Simulation summary

| Formula | Space group | System | Functional | Remark | Mean electron mass [m_e] |
|---|---|---|---|---|---|
| triclinic C₂₄H₁₂Cl₆ | #2 | - | HSE06+D3(BJ) | - | 2.16 |
| monoclinic In₃Ga₂AlP₆ | #6 | +4.5% shear strain between [010] and [100] | rSCAN | doubtful | 0.13 |
| triclinic KB₃S₅ | #1 | - | DFT (PBEsol) | - | 1.03 |
| monoclinic InAl₅P₂Sb₄ | #8 | - | mBJ | - | 0.20 |
| orthorhombic ordered K₀.₂₅Cs₀.₇₅I | #65 | - | DFT (r2SCAN) | - | 0.36 |
| MgV2S4 | Pnnm | on the lattice of MgNb2S4 | SOGGA | doubtful: the gap is so narrow that the bands may be inverted | 0.82 |
| orthorhombic Rb₂I₃BrF₂ | #63 | Amm2 order with 50% unlike pairs | DFT (r2SCAN) | - | 0.41 |
| monoclinic Na₂BiFeO₄ | #10 | on the lattice of Na2TlFeO4 | DFT (r2SCAN) | doubtful | 2.78 |
| monoclinic CsAlS₂ | #15 | -2.25% uniaxial strain along [010] | HLE17 | - | 0.40 |
| rhombohedral CaSbS₃ | #148 | - | N12 | - | 0.93 |
| trigonal SnPtS₄ | #164 | - | rev-vdW-DF2 | doubtful: the gap is so narrow that the bands may be inverted | 0.55 |
| tetragonal Sc₄In₃N₇ | #139 | at 12 GPa | DFT (LDA) | doubtful: the gap is so narrow that the bands may be inverted | 0.27 |
| Ti2PtNiGe2 | R3m | - | SCAN | - | 2.34 |
| W3CrO12 | Cm | - | DFT (PBEsol) | doubtful: the cells may differ in a second way, such as a distortion that only some of them made, so their differences needn't come from the stated change | 0.61 |
| Mg3Hg2S4Se | I-4m2 | - | DFT (LDA) | - | 0.15 |
| rhombohedral MgAl₂HfO₆ | #146 | - | hybrid DFT (HSE06) | - | 0.68 |